Relaxed structures from a DFT study of interstitial C at the Si core of the basal 90° Shockley partial in SiC (P63mc)

They can include metastable forms and reference structures, such as a clean host or a free molecule. Learned potentials proposed many of the starting structures, and made any amorphous part.

The defect in the dipole's cell (C449Si448), relaxed in r2SCAN:
897
Lattice="19.5304 -20.1947 -1.4829 17.7455 20.1947 1.5496 0 0 12.3107" pbc="T T T"
C 7.012 -2.978 -0.084
Si 5.334 -2.253 -0.101
C 19.104 -17.97 -0.022
Si 20.902 -17.345 -0.027
C 20.984 -15.451 -0.005
C 15.688 -15.425 -0.003
Si 17.463 -14.801 0
Si 22.776 -14.827 -0.001
C 17.499 -12.908 0.017
C 22.815 -12.921 0.024
Si 15.737 -12.275 0.02
Si 21.042 -12.286 0.023
Si 26.389 -12.315 0.046
C 10.429 -10.411 0.024
C 15.736 -10.396 0.035
C 21.053 -10.39 0.04
Si 13.963 -9.777 0.035
Si 19.273 -9.759 0.041
Si 24.62 -9.748 0.048
C 8.648 -7.949 0.005
Si 10.421 -7.355 0.037
C 31.818 -5.322 0.039
Si 6.936 -4.851 -0.032
Si 28.183 -4.582 0.048
C 33.742 -2.816 0.009
C 28.174 -2.604 0.03
Si 31.974 -2.158 0.004
C 26.399 -10.398 0.051
C 13.942 -7.899 0.051
C 19.252 -7.863 0.058
C 24.617 -7.83 0.06
C 29.976 -7.831 0.057
Si 15.697 -7.258 0.059
Si 21.024 -7.23 0.062
Si 26.401 -7.178 0.062
C 10.413 -5.507 0.061
C 15.645 -5.375 0.082
C 20.97 -5.338 0.078
C 26.386 -5.256 0.073
Si 12.14 -4.818 0.083
Si 17.393 -4.727 0.084
Si 22.74 -4.692 0.081
C 12.084 -2.934 0.13
C 17.277 -2.835 0.103
C 22.623 -2.797 0.098
Si 15.481 -2.219 0.117
Si 20.794 -2.186 0.098
Si 26.224 -2.076 0.114
C 15.252 -0.334 0.143
C 20.576 -0.303 0.104
Si 18.767 0.323 0.108
Si 10.321 -2.407 0.155
C 25.829 -0.221 0.247
Si 13.425 0.278 0.193
Si 24.04 0.371 0.157
C 9.897 -0.574 0.451
C 8.31 -0.558 1.101
Si 7.891 -2.391 1.442
C 2.933 -0.318 1.419
C 29.619 -0.191 1.399
Si 4.76 0.293 1.369
C 4.938 2.184 1.433
Si 6.778 2.767 1.44
Si 18.245 -17.334 1.519
C 23.657 -15.471 1.534
C 18.328 -15.442 1.535
Si 14.83 -14.778 1.539
Si 20.11 -14.812 1.537
Si 7.767 -7.349 1.538
C 7.78 -5.493 1.521
C 4.439 -2.875 1.45
Si 2.715 -2.214 1.456
Si 34.672 -2.188 1.543
Si 29.208 -2.052 1.539
C 34.881 -0.293 1.52
Si 36.685 0.332 1.518
Si 31.41 0.384 1.48
C 31.585 2.274 1.526
Si 33.36 2.881 1.532
Si 28.157 3.028 1.544
C 6.82 4.676 1.495
Si 10.431 10.434 1.546
C 15.802 12.307 1.534
C 21.1 12.285 1.534
Si 17.586 12.93 1.531
Si 22.871 12.889 1.535
Si 12.245 12.969 1.534
C 17.647 14.823 1.512
C 22.909 14.765 1.512
Si 14.104 15.48 1.513
Si 19.437 15.452 1.505
C 19.557 17.349 1.475
Si 17.814 17.994 1.48
C 14.856 -12.894 1.555
C 20.151 -12.913 1.558
C 25.488 -12.946 1.577
Si 13.091 -12.269 1.556
Si 18.383 -12.282 1.559
Si 23.713 -12.295 1.568
C 13.088 -10.404 1.57
C 18.389 -10.393 1.576
C 23.726 -10.389 1.582
Si 11.313 -9.805 1.567
Si 16.614 -9.764 1.578
Si 21.943 -9.754 1.582
Si 27.292 -9.749 1.593
C 11.302 -7.943 1.577
C 16.589 -7.874 1.595
C 21.929 -7.85 1.598
C 27.298 -7.82 1.599
Si 13.054 -7.297 1.592
Si 18.353 -7.242 1.6
Si 23.708 -7.209 1.602
Si 29.082 -7.174 1.594
C 13.02 -5.424 1.618
C 18.296 -5.354 1.619
C 23.666 -5.31 1.617
C 29.095 -5.238 1.587
Si 9.543 -4.917 1.601
Si 14.753 -4.752 1.625
Si 20.055 -4.713 1.621
Si 30.927 -4.664 1.575
Si 25.446 -4.646 1.62
C 19.934 -2.82 1.636
C 31 -2.761 1.551
C 25.347 -2.747 1.646
Si 18.125 -2.201 1.642
Si 23.48 -2.155 1.643
Si 21.4 0.34 1.65
C 10.509 2.084 1.647
C 15.935 2.201 1.641
C 21.237 2.232 1.625
C 26.42 2.397 1.622
Si 12.303 2.768 1.644
Si 17.697 2.837 1.628
Si 22.972 2.883 1.619
C 12.236 4.671 1.602
C 17.612 4.726 1.602
C 22.914 4.767 1.594
C 28.174 4.875 1.55
Si 8.626 5.286 1.561
Si 14.019 5.33 1.599
Si 19.376 5.366 1.596
Si 24.653 5.445 1.58
Si 29.946 5.453 1.551
C 8.636 7.217 1.555
C 13.992 7.237 1.576
C 19.338 7.259 1.577
C 24.638 7.311 1.57
C 29.953 7.322 1.565
Si 12.204 7.861 1.569
Si 17.558 7.879 1.574
Si 22.865 7.9 1.572
Si 28.178 7.927 1.564
C 12.207 9.773 1.552
C 17.551 9.77 1.556
C 22.854 9.771 1.559
Si 15.777 10.405 1.552
Si 21.087 10.399 1.554
Si 26.397 10.383 1.564
C 9.558 -3.087 1.665
C 14.652 -2.859 1.655
Si 12.868 -2.26 1.678
C 17.916 -0.316 1.651
C 23.189 -0.279 1.67
Si 16.103 0.309 1.671
C 12.577 -0.378 1.76
Si 26.6 0.547 1.834
Si 10.705 0.185 1.89
Si 7.493 0.207 2.749
C 5.621 -0.36 2.879
Si 28.8 0.541 2.894
Si 6.936 -4.852 3.045
C 7.012 -2.979 2.994
Si 5.334 -2.253 2.977
C 32.224 -0.265 3.033
Si 2.074 0.321 2.968
C 7.685 2.105 2.969
C 2.241 2.213 2.989
Si 4.056 2.826 2.981
Si 5.93 5.332 3.035
C 20.291 14.808 3.048
Si 22.072 15.423 3.043
Si 16.781 15.464 3.047
C 16.898 17.362 3.025
C 19.103 -17.971 3.055
Si 20.902 -17.346 3.05
C 20.984 -15.451 3.072
C 15.687 -15.426 3.075
Si 17.462 -14.802 3.077
Si 22.776 -14.827 3.077
C 17.499 -12.908 3.095
C 22.815 -12.921 3.101
Si 15.736 -12.275 3.097
Si 21.042 -12.286 3.1
Si 26.389 -12.315 3.123
C 10.428 -10.413 3.103
C 15.736 -10.396 3.113
C 21.053 -10.39 3.117
C 26.399 -10.398 3.129
Si 13.963 -9.778 3.113
Si 19.273 -9.759 3.119
Si 24.62 -9.747 3.125
C 8.648 -7.949 3.083
C 13.942 -7.899 3.129
C 19.251 -7.863 3.136
C 24.617 -7.83 3.138
C 29.976 -7.831 3.131
Si 10.421 -7.355 3.115
Si 15.697 -7.258 3.137
Si 21.023 -7.229 3.139
Si 26.401 -7.178 3.14
C 10.413 -5.507 3.139
C 31.817 -5.322 3.113
Si 28.18 -4.577 3.124
C 33.737 -2.814 3.085
C 28.168 -2.597 3.107
Si 31.967 -2.155 3.082
Si 34.029 0.347 3.054
C 34.204 2.238 3.068
C 28.993 2.395 3.064
Si 9.544 2.691 3.138
Si 30.759 2.939 3.069
Si 25.536 3 3.142
C 9.527 4.625 3.118
C 14.934 4.709 3.144
C 20.271 4.74 3.139
C 30.807 4.815 3.085
C 25.531 4.855 3.116
Si 11.319 5.295 3.131
Si 16.708 5.353 3.138
Si 22.025 5.387 3.132
Si 27.289 5.483 3.09
C 11.31 7.217 3.11
C 16.671 7.251 3.116
C 21.994 7.272 3.115
C 27.29 7.339 3.1
Si 9.53 7.863 3.095
Si 14.884 7.87 3.112
Si 20.218 7.885 3.113
Si 25.515 7.92 3.108
C 9.537 9.785 3.084
C 14.883 9.769 3.094
C 20.207 9.769 3.096
C 25.509 9.779 3.104
Si 13.106 10.412 3.089
Si 18.438 10.403 3.092
Si 23.736 10.39 3.096
C 13.13 12.324 3.074
C 18.459 12.299 3.072
C 23.739 12.262 3.079
Si 14.922 12.941 3.07
Si 20.235 12.919 3.07
C 14.98 14.838 3.054
C 15.646 -5.374 3.159
C 20.969 -5.338 3.156
C 26.385 -5.258 3.151
Si 12.14 -4.818 3.161
Si 17.394 -4.726 3.162
Si 22.738 -4.692 3.16
C 12.084 -2.933 3.207
C 17.278 -2.834 3.182
C 22.617 -2.798 3.179
Si 10.321 -2.407 3.233
Si 15.482 -2.218 3.195
Si 20.789 -2.184 3.178
Si 26.211 -2.073 3.189
C 15.254 -0.334 3.221
C 20.556 -0.302 3.186
Si 18.758 0.324 3.188
Si 23.993 0.374 3.216
C 13.244 2.17 3.195
C 18.597 2.216 3.17
C 23.842 2.268 3.16
Si 15.017 2.817 3.177
Si 20.347 2.854 3.162
C 25.765 -0.221 3.286
Si 13.427 0.278 3.271
C 9.897 -0.574 3.529
C 8.31 -0.558 4.179
Si 4.76 0.293 4.447
C 4.439 -2.875 4.528
Si 7.891 -2.391 4.519
Si 2.715 -2.214 4.533
C 2.933 -0.318 4.496
C 29.608 -0.205 4.498
C 4.938 2.184 4.511
Si 6.778 2.767 4.517
C 18.009 19.891 4.536
Si 18.245 -17.333 4.596
C 23.657 -15.471 4.611
C 18.328 -15.441 4.612
Si 14.831 -14.775 4.615
Si 20.111 -14.812 4.614
C 14.856 -12.893 4.633
C 20.151 -12.912 4.635
Si 13.09 -12.271 4.634
Si 18.384 -12.282 4.637
Si 23.713 -12.295 4.645
C 13.088 -10.405 4.648
Si 11.313 -9.805 4.645
Si 7.767 -7.349 4.615
C 7.78 -5.494 4.599
C 31.002 -2.767 4.629
Si 34.671 -2.189 4.619
Si 29.208 -2.064 4.631
C 34.879 -0.294 4.592
Si 36.684 0.332 4.593
Si 31.399 0.38 4.572
C 31.584 2.27 4.599
Si 33.358 2.879 4.607
Si 28.132 3.055 4.592
C 6.82 4.676 4.572
C 28.166 4.893 4.619
Si 8.626 5.286 4.638
Si 29.942 5.457 4.625
C 8.636 7.217 4.633
C 29.953 7.324 4.641
Si 12.204 7.861 4.646
Si 28.177 7.924 4.644
C 12.207 9.773 4.629
C 17.551 9.77 4.634
C 22.855 9.769 4.638
Si 10.431 10.434 4.622
Si 15.777 10.405 4.629
Si 21.088 10.398 4.632
Si 26.396 10.383 4.642
C 15.802 12.307 4.611
C 21.1 12.285 4.612
Si 17.586 12.931 4.608
Si 22.872 12.889 4.613
Si 12.245 12.969 4.61
C 17.647 14.823 4.589
C 22.909 14.765 4.59
Si 14.102 15.482 4.59
Si 19.437 15.452 4.582
C 19.557 17.349 4.552
Si 17.813 17.994 4.557
C 25.488 -12.946 4.655
C 18.389 -10.393 4.654
C 23.726 -10.389 4.66
Si 16.614 -9.763 4.655
Si 21.943 -9.754 4.66
Si 27.292 -9.749 4.671
C 11.303 -7.944 4.655
C 16.589 -7.874 4.673
C 21.929 -7.85 4.675
C 27.298 -7.821 4.676
Si 13.055 -7.297 4.67
Si 18.353 -7.241 4.677
Si 23.708 -7.208 4.68
Si 29.083 -7.177 4.668
C 13.02 -5.424 4.695
C 18.297 -5.354 4.697
C 23.667 -5.309 4.695
C 29.098 -5.247 4.658
Si 9.543 -4.917 4.679
Si 14.753 -4.751 4.703
Si 20.056 -4.712 4.7
Si 30.928 -4.669 4.651
Si 25.448 -4.645 4.698
C 9.558 -3.087 4.743
C 14.652 -2.859 4.733
C 19.935 -2.818 4.718
C 25.348 -2.747 4.723
Si 18.125 -2.2 4.722
Si 23.479 -2.151 4.721
C 17.916 -0.315 4.735
C 23.168 -0.276 4.744
Si 21.389 0.34 4.728
C 10.509 2.084 4.725
C 15.935 2.202 4.721
C 21.235 2.233 4.704
C 26.379 2.448 4.675
Si 12.303 2.768 4.722
Si 17.697 2.837 4.707
Si 22.97 2.885 4.699
C 12.236 4.671 4.679
C 17.612 4.726 4.681
C 22.914 4.768 4.674
Si 14.02 5.33 4.677
Si 19.376 5.366 4.675
Si 24.657 5.439 4.665
C 13.992 7.237 4.654
C 19.338 7.259 4.655
C 24.64 7.308 4.652
Si 17.558 7.879 4.652
Si 22.866 7.898 4.652
Si 12.868 -2.26 4.755
C 12.577 -0.378 4.837
Si 16.104 0.309 4.752
Si 26.503 0.59 4.805
Si 10.705 0.185 4.968
Si 7.492 0.207 5.826
Si 28.603 0.649 5.775
C 5.62 -0.36 5.957
Si 2.074 0.321 6.044
C 7.685 2.105 6.046
C 19.104 -17.97 6.132
Si 20.902 -17.345 6.128
C 20.984 -15.451 6.149
Si 6.936 -4.852 6.123
C 7.012 -2.979 6.072
Si 5.334 -2.253 6.054
C 32.239 -0.268 6.11
Si 34.039 0.345 6.13
C 2.241 2.213 6.066
C 34.205 2.238 6.144
C 28.996 2.428 6.1
Si 4.056 2.826 6.058
Si 30.758 2.948 6.127
Si 5.93 5.332 6.113
C 13.13 12.32 6.149
C 18.459 12.299 6.15
Si 14.922 12.94 6.147
Si 20.235 12.919 6.147
C 14.98 14.837 6.129
C 20.291 14.808 6.125
Si 22.071 15.423 6.12
Si 16.781 15.463 6.124
C 16.898 17.362 6.101
C 15.691 -15.42 6.151
Si 17.465 -14.799 6.154
Si 22.777 -14.827 6.154
C 17.5 -12.906 6.172
C 22.815 -12.921 6.179
Si 15.737 -12.274 6.174
Si 21.042 -12.285 6.178
Si 26.389 -12.315 6.201
C 10.429 -10.414 6.181
C 15.737 -10.395 6.19
C 21.053 -10.39 6.195
C 26.399 -10.398 6.206
Si 13.963 -9.778 6.19
Si 19.274 -9.758 6.196
Si 24.62 -9.747 6.203
C 8.649 -7.95 6.16
C 13.942 -7.899 6.207
C 19.252 -7.862 6.213
C 24.618 -7.83 6.215
C 29.976 -7.833 6.208
Si 10.421 -7.355 6.193
Si 15.697 -7.258 6.215
Si 21.025 -7.228 6.217
Si 26.402 -7.178 6.218
C 10.413 -5.507 6.216
C 15.646 -5.374 6.237
C 20.971 -5.336 6.235
C 26.389 -5.257 6.228
C 31.821 -5.337 6.185
Si 12.14 -4.818 6.238
Si 17.393 -4.727 6.24
Si 22.742 -4.689 6.239
Si 28.191 -4.586 6.197
C 33.741 -2.816 6.161
C 28.192 -2.626 6.186
Si 31.967 -2.166 6.165
C 23.844 2.27 6.242
Si 9.544 2.692 6.216
Si 20.351 2.853 6.243
Si 25.549 2.981 6.233
C 9.527 4.625 6.195
C 14.934 4.709 6.221
C 20.272 4.739 6.219
C 25.537 4.841 6.21
C 30.809 4.819 6.159
Si 11.32 5.295 6.209
Si 16.708 5.353 6.216
Si 22.027 5.385 6.213
Si 27.295 5.468 6.178
C 11.31 7.217 6.187
C 16.671 7.251 6.194
C 21.994 7.27 6.194
C 27.293 7.328 6.184
Si 9.53 7.863 6.172
Si 14.885 7.87 6.19
Si 20.218 7.885 6.191
Si 25.518 7.915 6.189
C 9.537 9.785 6.161
C 14.883 9.769 6.171
C 20.207 9.768 6.174
C 25.511 9.775 6.182
Si 13.106 10.411 6.165
Si 18.438 10.403 6.169
Si 23.737 10.388 6.174
C 23.74 12.261 6.157
C 12.084 -2.933 6.285
C 17.278 -2.834 6.26
C 22.624 -2.794 6.262
Si 10.321 -2.407 6.31
Si 15.482 -2.219 6.274
Si 20.794 -2.184 6.259
Si 26.233 -2.059 6.255
C 15.253 -0.334 6.3
C 20.57 -0.301 6.277
C 25.743 -0.209 6.312
Si 13.426 0.278 6.349
Si 18.765 0.324 6.273
Si 23.992 0.378 6.28
C 13.243 2.17 6.273
C 18.6 2.216 6.25
Si 15.017 2.817 6.255
C 9.897 -0.574 6.606
C 8.31 -0.558 7.256
C 28.282 0.026 7.482
Si 4.76 0.293 7.524
C 4.439 -2.875 7.605
Si 7.891 -2.391 7.597
Si 2.715 -2.214 7.611
C 2.932 -0.318 7.574
Si 31.435 0.409 7.633
C 4.938 2.184 7.588
Si 6.778 2.767 7.595
C 6.82 4.676 7.65
C 19.557 17.349 7.63
Si 17.813 17.994 7.634
C 18.008 19.891 7.612
Si 18.247 -17.333 7.673
C 23.657 -15.471 7.689
C 18.329 -15.441 7.69
Si 14.838 -14.77 7.693
Si 20.111 -14.811 7.692
C 14.858 -12.89 7.711
C 20.152 -12.912 7.713
C 25.488 -12.946 7.733
Si 13.091 -12.271 7.711
Si 18.384 -12.281 7.715
Si 23.713 -12.295 7.723
C 13.088 -10.405 7.725
C 18.389 -10.393 7.732
C 23.726 -10.389 7.738
Si 11.313 -9.805 7.722
Si 16.615 -9.763 7.733
Si 21.944 -9.753 7.737
Si 27.292 -9.75 7.749
C 11.303 -7.944 7.732
Si 7.767 -7.349 7.693
Si 13.055 -7.297 7.747
Si 29.084 -7.18 7.748
C 7.78 -5.493 7.676
C 29.102 -5.252 7.741
Si 30.944 -4.691 7.727
C 31.031 -2.817 7.706
Si 34.674 -2.191 7.696
Si 29.221 -2.119 7.74
C 34.887 -0.295 7.669
Si 36.687 0.332 7.67
C 31.583 2.294 7.672
Si 33.365 2.889 7.682
Si 28.157 2.988 7.678
C 28.176 4.849 7.707
Si 8.626 5.286 7.716
Si 24.661 5.435 7.746
Si 29.943 5.447 7.703
C 8.636 7.217 7.71
C 13.992 7.237 7.732
C 19.338 7.259 7.733
C 24.641 7.305 7.732
C 29.951 7.318 7.72
Si 12.204 7.861 7.724
Si 17.558 7.879 7.73
Si 22.867 7.897 7.73
Si 28.179 7.924 7.722
C 12.208 9.773 7.706
C 17.551 9.77 7.711
C 22.856 9.768 7.716
Si 10.431 10.433 7.7
Si 15.777 10.405 7.707
Si 21.088 10.398 7.71
Si 26.397 10.382 7.72
C 15.802 12.307 7.689
C 21.1 12.284 7.69
Si 17.585 12.93 7.685
Si 22.872 12.888 7.69
Si 12.246 12.962 7.685
C 17.647 14.823 7.666
C 22.909 14.764 7.668
Si 14.103 15.479 7.666
Si 19.437 15.452 7.66
C 16.589 -7.874 7.751
C 21.931 -7.848 7.753
C 27.298 -7.823 7.754
Si 18.354 -7.241 7.755
Si 23.711 -7.206 7.757
C 13.02 -5.424 7.773
C 18.297 -5.354 7.774
C 23.673 -5.305 7.772
Si 9.543 -4.917 7.757
Si 14.753 -4.752 7.781
Si 20.056 -4.712 7.777
Si 25.457 -4.639 7.774
C 9.558 -3.087 7.821
C 14.652 -2.859 7.811
C 19.935 -2.82 7.796
C 25.369 -2.731 7.802
Si 12.868 -2.26 7.833
Si 18.126 -2.201 7.8
Si 23.497 -2.15 7.802
C 17.917 -0.316 7.813
C 23.226 -0.272 7.843
C 29.738 -0.345 7.787
Si 16.104 0.309 7.83
Si 21.419 0.341 7.819
Si 26.592 0.473 7.821
C 10.509 2.084 7.803
C 15.935 2.201 7.799
C 21.244 2.232 7.787
C 26.427 2.352 7.759
Si 12.302 2.768 7.8
Si 17.698 2.837 7.786
Si 22.98 2.881 7.781
C 12.236 4.671 7.757
C 17.612 4.726 7.759
C 22.918 4.765 7.756
Si 14.019 5.33 7.754
Si 19.376 5.366 7.753
C 12.576 -0.378 7.915
Si 10.704 0.185 8.046
Si 7.492 0.207 8.904
C 5.62 -0.36 9.034
C 7.012 -2.978 9.149
Si 5.334 -2.253 9.132
Si 2.075 0.321 9.123
C 7.685 2.105 9.124
C 2.241 2.213 9.144
Si 4.056 2.826 9.136
C 19.104 -17.97 9.21
Si 20.902 -17.345 9.205
C 20.984 -15.451 9.227
C 15.691 -15.423 9.23
Si 17.465 -14.8 9.233
Si 22.777 -14.827 9.232
C 8.649 -7.949 9.238
Si 6.936 -4.851 9.2
C 33.745 -2.818 9.244
Si 31.974 -2.165 9.225
C 32.255 -0.267 9.177
Si 34.048 0.344 9.206
Si 29.062 0.59 9.173
C 34.206 2.238 9.22
C 29.023 2.409 9.229
Si 30.789 2.964 9.227
C 30.816 4.827 9.241
Si 5.93 5.332 9.191
Si 27.3 5.464 9.248
Si 9.531 7.863 9.25
C 9.537 9.785 9.239
C 14.883 9.769 9.249
Si 13.106 10.411 9.244
Si 18.438 10.403 9.247
C 13.129 12.321 9.229
C 18.458 12.299 9.227
C 23.74 12.26 9.234
Si 14.921 12.94 9.225
Si 20.235 12.919 9.225
C 14.979 14.836 9.208
C 20.291 14.807 9.203
Si 22.071 15.423 9.198
Si 16.781 15.463 9.202
C 16.9 17.361 9.179
C 17.5 -12.907 9.25
C 22.815 -12.921 9.256
Si 15.738 -12.274 9.253
Si 21.043 -12.285 9.256
Si 26.389 -12.315 9.279
C 10.429 -10.414 9.257
C 15.737 -10.395 9.268
C 21.053 -10.39 9.272
C 26.4 -10.398 9.284
Si 13.964 -9.778 9.268
Si 19.274 -9.759 9.274
Si 24.62 -9.748 9.281
C 13.942 -7.9 9.284
C 19.252 -7.862 9.291
C 24.617 -7.831 9.293
C 29.976 -7.834 9.289
Si 10.421 -7.355 9.27
Si 15.697 -7.258 9.292
Si 21.025 -7.229 9.295
Si 26.401 -7.18 9.295
C 10.413 -5.507 9.294
C 15.645 -5.375 9.315
C 20.972 -5.337 9.312
C 26.389 -5.261 9.306
C 31.822 -5.336 9.275
Si 12.14 -4.818 9.316
Si 17.393 -4.727 9.317
Si 22.742 -4.69 9.315
Si 28.19 -4.598 9.286
C 17.277 -2.835 9.337
C 22.626 -2.797 9.335
C 28.185 -2.644 9.282
Si 20.796 -2.187 9.335
Si 26.269 -2.078 9.339
Si 18.768 0.323 9.348
C 18.603 2.215 9.327
C 23.873 2.265 9.322
Si 9.544 2.692 9.294
Si 15.017 2.817 9.332
Si 20.353 2.853 9.32
Si 25.581 2.959 9.301
C 9.527 4.625 9.273
C 14.934 4.709 9.299
C 20.273 4.739 9.296
C 25.549 4.825 9.28
Si 11.32 5.295 9.286
Si 16.707 5.353 9.293
Si 22.027 5.384 9.29
C 11.31 7.218 9.265
C 16.67 7.251 9.272
C 21.994 7.27 9.271
C 27.295 7.325 9.258
Si 14.884 7.87 9.268
Si 20.218 7.885 9.269
Si 25.519 7.915 9.265
C 20.207 9.768 9.251
C 25.512 9.775 9.26
Si 23.738 10.387 9.252
C 12.084 -2.934 9.362
Si 10.321 -2.407 9.388
Si 15.481 -2.219 9.351
C 15.252 -0.334 9.377
C 20.576 -0.304 9.35
C 25.961 -0.197 9.444
Si 13.425 0.278 9.426
Si 24.09 0.382 9.379
C 13.243 2.17 9.351
C 9.896 -0.574 9.684
C 8.309 -0.558 10.334
Si 4.76 0.293 10.602
C 4.439 -2.875 10.683
Si 7.891 -2.391 10.675
Si 2.715 -2.214 10.689
C 2.932 -0.318 10.652
C 29.648 -0.21 10.705
Si 36.688 0.332 10.75
Si 31.452 0.38 10.721
C 4.938 2.184 10.666
Si 6.778 2.767 10.672
C 6.82 4.676 10.728
C 17.647 14.823 10.744
C 22.909 14.765 10.745
Si 14.105 15.478 10.746
Si 19.437 15.452 10.737
C 19.557 17.349 10.708
Si 17.814 17.994 10.713
C 18.01 19.891 10.691
Si 18.247 -17.333 10.753
C 23.657 -15.471 10.767
C 18.329 -15.441 10.769
Si 14.835 -14.774 10.772
Si 20.111 -14.811 10.77
C 14.857 -12.892 10.788
C 20.152 -12.912 10.791
C 25.488 -12.946 10.81
Si 13.092 -12.269 10.79
Si 18.384 -12.282 10.793
Si 23.713 -12.295 10.801
C 13.088 -10.404 10.803
C 18.389 -10.393 10.809
C 23.726 -10.389 10.816
Si 11.314 -9.804 10.799
Si 16.614 -9.764 10.811
Si 21.944 -9.753 10.815
Si 27.292 -9.749 10.827
C 11.303 -7.943 10.809
C 16.589 -7.874 10.828
C 21.93 -7.849 10.831
C 27.298 -7.822 10.832
Si 7.767 -7.348 10.77
Si 13.055 -7.297 10.825
Si 18.353 -7.242 10.833
Si 23.71 -7.208 10.834
Si 29.084 -7.18 10.829
C 7.78 -5.493 10.754
C 23.67 -5.308 10.849
C 29.1 -5.25 10.824
Si 9.543 -4.917 10.834
Si 30.932 -4.672 10.807
C 31.009 -2.767 10.784
Si 34.675 -2.189 10.775
Si 29.218 -2.077 10.781
C 34.887 -0.293 10.75
C 31.593 2.274 10.759
Si 33.368 2.883 10.764
Si 28.168 3.032 10.789
C 12.236 4.671 10.835
C 17.612 4.726 10.836
C 22.92 4.763 10.83
C 28.181 4.874 10.782
Si 8.626 5.286 10.794
Si 14.019 5.33 10.832
Si 19.375 5.366 10.83
Si 24.664 5.43 10.816
Si 29.95 5.457 10.785
C 8.636 7.217 10.788
C 13.992 7.237 10.809
C 19.337 7.259 10.81
C 24.642 7.301 10.805
C 29.954 7.324 10.799
Si 12.204 7.861 10.802
Si 17.557 7.879 10.807
Si 22.868 7.896 10.806
Si 28.179 7.923 10.798
C 12.208 9.773 10.785
C 17.551 9.77 10.789
C 22.856 9.768 10.793
Si 10.431 10.433 10.778
Si 15.777 10.405 10.785
Si 21.089 10.398 10.787
Si 26.397 10.383 10.797
C 15.801 12.307 10.767
C 21.1 12.284 10.768
Si 17.585 12.93 10.763
Si 22.872 12.888 10.768
Si 12.247 12.962 10.769
C 13.02 -5.424 10.851
C 18.296 -5.355 10.852
Si 14.753 -4.752 10.858
Si 20.056 -4.713 10.854
Si 25.452 -4.643 10.851
C 9.558 -3.087 10.898
C 14.651 -2.86 10.888
C 19.935 -2.821 10.87
C 25.364 -2.739 10.873
Si 12.867 -2.26 10.911
Si 18.125 -2.202 10.876
Si 23.498 -2.157 10.874
C 17.916 -0.317 10.887
C 23.248 -0.276 10.901
Si 16.103 0.308 10.905
Si 21.429 0.34 10.881
C 10.509 2.084 10.88
C 15.935 2.201 10.875
C 21.25 2.231 10.86
C 26.436 2.396 10.858
Si 12.302 2.768 10.877
Si 17.697 2.837 10.862
Si 22.988 2.879 10.856
C 12.576 -0.378 10.992
Si 10.704 0.185 11.123
Si 26.648 0.556 11.087
Si 7.492 0.207 11.982
C 5.62 -0.36 12.112
Si 2.075 0.321 12.201
Si 28.822 0.561 12.156
C 7.685 2.105 12.202
C 2.241 2.213 12.222
Si 4.056 2.826 12.214
C 32.251 -0.268 12.268
Si 34.046 0.347 12.288
C 34.208 2.239 12.302
C 29.012 2.408 12.306
Si 30.771 2.947 12.305
C 30.814 4.819 12.319
Si 5.93 5.332 12.268
Si 27.297 5.472 12.329
C 11.31 7.218 12.343
C 16.671 7.251 12.349
C 21.993 7.27 12.347
C 27.293 7.331 12.335
Si 9.53 7.863 12.328
Si 14.884 7.87 12.345
Si 20.218 7.885 12.345
Si 25.517 7.917 12.34
C 9.537 9.785 12.318
C 14.883 9.769 12.327
C 20.207 9.769 12.329
C 25.511 9.777 12.336
Si 13.106 10.411 12.323
Si 18.438 10.403 12.324
Si 23.737 10.389 12.329
C 13.13 12.32 12.31
C 18.458 12.299 12.305
C 23.74 12.261 12.312
Si 14.922 12.94 12.304
Si 20.235 12.919 12.302
C 14.981 14.836 12.288
C 20.291 14.808 12.281
Si 22.071 15.423 12.276
Si 16.782 15.463 12.281
C 16.9 17.361 12.258
C 13.243 2.17 12.428
C 18.601 2.215 12.401
C 23.862 2.263 12.401
Si 9.544 2.692 12.371
Si 15.017 2.817 12.41
Si 20.351 2.853 12.393
Si 25.564 2.976 12.391
C 9.527 4.625 12.351
C 14.934 4.709 12.376
C 20.272 4.739 12.371
C 25.542 4.837 12.359
Si 11.32 5.295 12.364
Si 16.707 5.353 12.37
Si 22.026 5.385 12.364
C 18.009 19.891 13.77
